Simulation summary

We ran PBE0-D3(BJ) on gaseous SiF3(NHtBu) and found that its distance from the central Si to the ligand F atom is 1.578 Å, its distance from the central Si to the ligand N atom is 1.670 Å, its IAO atomic charge at the Si centre is 1.98 e and its Bader charge of the central Si atom is 3.29 e.
When the 180° domain wall on the (11-20) plane in wurtzite Al0.833Mg0.083Ti0.083N ((11-20) armchair IDB, one 240-site random-alloy cell) is calculated with r²SCAN+rVV10 (remark: not checked against measurements), the γ_DW is 274 mJ/m² and the mean DW migration barrier, planar wall, per step is 238 mJ/m².
When an O atom (bonded to 2 Ga and 1 Zn; 2.88 Å from the defect) at an O vacancy holding one H (charge +1; as H on metal; the missing O was bonded to 2 In and 1 Ga; nearest metals Ga at 1.9 Å, In at 2.4 Å, In at 2.9 Å, Zn at 3.3 Å and Zn at 4.0 Å) in InGaZnO4 (amorphous, low density, 4.75 g/cm³) is calculated with HSE06 on r²SCAN geometries (remark: such values missed their lab check; a learned potential made the glass), the nuclear quadrupole coupling constant C_Q of ¹⁷O is 4.72 MHz.
We ran r²SCAN+rVV10 on the etch step H(g) → H (on its neighbour Si), with none of the surface's bonds parted (the first reaction of H• near the Si-Si back bond of (*Si)3SiCl) on Si(111), with one Cl on each top Si atom (1.15 nm² cell) and found that its zero-point correction to the adsorption energy before reaction is 0.03 eV and its reaction ZPE change, ΔZPE_rxn (product minus separated reactants) is 0.13 eV.
We ran HSE06 on r²SCAN geometries on a Ga atom (neighbours O at 1.90, 1.90, 1.94, 1.95 and 1.95 Å; nearest metal Ga at 2.89 Å; 4.53 Å from the defect) at an O vacancy (charge +1; the missing O was bonded to 1 In, 2 Ga and 1 Zn; nearest metals Ga at 1.7 Å, Zn at 2.0 Å, Ga at 2.3 Å, In at 2.4 Å and Ga at 3.5 Å) in amorphous In-Ga-Zn-O (In:Ga:Zn = 1:4:1) (remark: a learned potential made the glass; this form is never the stable one in HSE06) and found that its s-like net spin within the atom's PAW radius is 0.003 electrons, its p-orbital spin population in the atom's PAW sphere is 0.003 electrons and its d-orbital spin population in the atom's PAW sphere is 0.001 electrons.
When gaseous TiCl4 (name: titanium tetrachloride) is calculated with binary-encounter-Bethe (BEB) theory on Hartree-Fock orbitals with an ωB97M-V threshold (remark: not checked against measurements; Hartree-Fock's electronic state may differ from DFT's), the total ionization cross section at an incident electron energy of 12 eV is 0.0489 Å², the total ionization cross section at an incident electron energy of 15 eV is 1.23 Å², the total ionization cross section at an incident electron energy of 20 eV is 5.05 Å², the total ionization cross section at an incident electron energy of 30 eV is 9.93 Å², the total ionization cross section at an incident electron energy of 50 eV is 13.9 Å² and the total ionization cross section at an incident electron energy of 70 eV is 14.7 Å².
When the reaction SiH4(g) → SiH3* + H* (dissociative adsorption) at the two atoms of one dimer (bare Si and bare Si) on clean Si(001)-2×1 with one P atom at the nearest top-layer site of the same type, not bonded to the site (2.36 nm² surface cell) is calculated with r²SCAN+rVV10, the transition-state interatomic distance of the Si–Si bond made in the reaction is 2.83 Å, the d(H–Si) at the TS (bond formed) is 1.60 Å, the d(Si–H) at the TS (bond cleaved) is 1.71 Å and the ν_i(TS), lower bound is 178 cm^-1.
We ran r²SCAN+rVV10 on monoclinic (P21/c) HfO2 with Ce on 12.5% of the cation sites, with the dopants filling adjacent cation planes in turn, normal to the polar phase's c axis (stress-free, Hf28Ce4O64 cell) and found that its pseudocubic lattice parameter, shortest axis is 5.140 Å, its middle pseudocubic lattice parameter is 5.241 Å and its longest pseudocubic lattice constant is 5.301 Å.
We ran GGA-PBEsol on w-AlN:Y with Y at 33.3% of cation sites ((0001) layer biaxially strained by -3%, one Al32Y16N48 quasirandom cell, no configurational averaging) (remark: not checked against measurements) and found that its a is 3.250 Å and its unit-cell dimension along the c axis is 5.326 Å.
We ran rev-vdW-DF2 on an ordered monolayer of the thiol C8H18S (R-SH → RS* + ½ H2, R = octyl) on clean Rh(111) (remark: not checked against measurements; a small difference, which magnifies errors) and found that its reaction energy per additional molecule as coverage goes from 4.02 to 4.60 nm⁻² (negative if favourable) is -2.1 eV and its reaction energy per additional molecule as coverage goes from 4.60 to 5.36 nm⁻² (negative if favourable) is -1.6 eV.
When substitutional tungsten (W_Ga) with additional hydrogen near the a-Al2O3/a-InGaZnO4 heterointerface (a-InGaZnO4 side of interface 1, d = 0.5 Å) is calculated with HSE (remark: one site in one model; a metastable level; the glass itself may hold the carrier; the passivant doesn't stay bonded at the defect; includes a wider rearrangement of the stack; this method missed its lab check), the +3/+2 CTL referenced to the VBM of amorphous InGaZnO4 is 2.34 eV.
When Rh_Si in Rh2Si [Pnma, #62] is calculated with r²SCAN + dilute-defect thermodynamics (remark: not checked against measurements), the E_f,eff (low T, stoichiometric composition) is 1.42 eV.
When Mn_Ga in GaN (gallium mononitride) (charge -1, spin 5/2, about C3v symmetry, nucleus: Ga with 4 N at 1.91 to 1.96 Å, 3.18 Å from the atom with the most spin, mean of 3 alike) is calculated with r²SCAN on HSE06 geometries (remark: the isotropic part lacks core polarization; in a test radical the isotropic part was over 25% off the all-electron value), the isotropic hyperfine parameter a(⁶⁹Ga) is 10.2 MHz and the b(⁶⁹Ga) (axial hf term, A∥ = a + 2b) is 0.59 MHz.
When N_O in anatase titanium(IV) oxide (charge 0, spin 1/2, about C2v symmetry, nucleus: Ti with 5 O at 1.92 to 2.00 Å and 1 N at 2.07 Å, 2.07 Å from the atom with the most spin) is calculated with PBEsol on HSE06 geometries (remark: this charge is never the stable one), the A_iso(⁴⁷Ti) is 2.66 MHz, the ⁴⁷Ti anisotropic hyperfine coupling b (A∥ = a + 2b) is -0.44 MHz, the C_Q(⁴⁷Ti) is -7.02 MHz and the ∫(ρ↑ − ρ↓) dV over the atom's Voronoi cell is 0.014 electrons.
When the gas-phase dissociation CHFClI⁻ (in loosely held pieces) → CFClI⁻ + H is calculated with ωB97M-V//ωB97X-D3(BJ) (remark: not checked against measurements), the dissociation energy D_0 is 3.09 eV.
When Y_Si in 4H-carborundum [P6_3mc, #186] (4H polytype, quasi-cubic silicon site, 0 charge state, spin-1/2, approximately Cs symmetry) is calculated with PBEsol on HSE06 geometries, the sum of C atomic spin populations is 0.85 electrons, the sum of Si atomic spin populations is 0.07 electrons and the sum of Y atomic spin populations is 0.09 electrons.
We ran binary-encounter-Bethe (BEB) theory on Hartree-Fock orbitals with an ωB97M-V threshold on gaseous NbCl5(PH3) (name: pentachloro(phosphine)niobium) (remark: not checked against measurements; Hartree-Fock's electronic state may differ from DFT's) and found that its total ionization cross section at an incident electron energy of 100 eV is 22.1 Å², its total ionization cross section at an incident electron energy of 200 eV is 17.2 Å², its total ionization cross section at an incident electron energy of 500 eV is 9.90 Å² and its total ionization cross section at an incident electron energy of 1000 eV is 5.95 Å².
We ran ωB97M-V//ωB97X-D3(BJ) on the gas-phase dissociation HfCl3(Me-amd) → HfCl2(Me-amd) + Cl (Me-amd: N,N'-dimethylacetamidinato) (remark: not checked against measurements) and found that its BDE at 0 K is 5.24 eV.
We ran ωB97M-V/SMD//B3LYP-D4 with no outer waters on [ZrCl(OH)(H2O)6]²⁺(aq) (dodecahedral, S = 0) and found that its Wiberg bond order of the Zr–Cl bond is 0.73, its WBI(Zr–OH) is 0.96, its lowest Zr–H2O bond order (Wiberg) is 0.29 and its max Wiberg BO for Zr–aqua bonds is 0.36.
We ran PBEsol on HSE06 geometries on O on N's site next to interstitial H in Si2N2O [Cmc21] (charge -1, spin 1/2, about C1 symmetry, nucleus: Si with 1 O at 1.63 Å and 3 N at 1.73 Å, 4.99 Å from the atom with the most spin) (remark: this charge is never the stable one; the isotropic part lacks core polarization) and found that its isotropic hyperfine interaction with the ²⁹Si nucleus is -30.9 MHz and its ²⁹Si anisotropic HFCC A_aniso (A∥ = A_iso + 2A_aniso) is -1.52 MHz.
We ran ωB97X-D3(BJ) on gaseous ZrCl3(NEtMe)⁻ (doublet, anion of: trichloro(ethylmethylamido)zirconium) and found that its minimum Zr–Cl distance between central atom and ligand is 2.448 Å, its longest Zr(center)–Cl(ligand) distance is 2.463 Å, its d(Zr–N) is 2.039 Å, its smallest ∠(Cl–Zr–Cl) is 102 °, its ∠(Cl–Zr–Cl)_max is 132 ° and its smallest Cl–Zr–N valence angle is 100 °.
When the formation of CH2* and C* from CH2C* on the Mo/N-terminated (001) facet of β-phase Mo2N is calculated with harmonic transition-state theory on optB88-vdW//rev-vdW-DF2 (remark: the same calculation in rev-vdW-DF2 missed its lab check on barriers), the log10 k_fwd (s⁻¹) at 200 °C is 0.8, the log10 k_fwd (s⁻¹) at 300 °C is 3.0, the log10 k_fwd (s⁻¹) at 400 °C is 4.5 and the log10 k_b (s⁻¹ per site, unit coverages) at 300 °C is 0.7.
We ran rev-vdW-DF2 on Br substituting for one Pt atom at a depth of 4.0 Å in Si-terminated PtSi(011) (shortest axis b, longest axis c) (remark: metastable, as a structure with a displaced host atom lies over 1 eV lower) and found that its perpendicular height of bromine measured from the outermost atoms of the clean surface is -4.20 Å, its Br displacement from the ideal lattice site is 0.65 Å, its shortest Br–Si distance is 2.44 Å, its shortest Br–Pt distance is 2.68 Å, its atoms-in-molecules (AIM) charge of bromine is -0.55 e and its maximal displacement magnitude among host atoms is 0.46 Å.
When the reaction BuPO3H2 → C4H10O3P* + H* (by C-H scission; BuPO3H2 = butylphosphonic acid) on clean Pt(111) (1.07 nm² supercell) is calculated with RPBE//r²SCAN+rVV10 (remark: not checked against measurements; its electronic state is in doubt), the ΔE_rxn (separated reactants → adsorbed products) is 0.73 eV.